DFT results

At the HSE06 level, monoclinic Rb3K3CrBr8 (space group No. 12) shows a calculated band gap of 3.04 eV.
According to HSE06, Gd2CdS4 (space group Fd-3m) has a calculated band gap of 2.00 eV.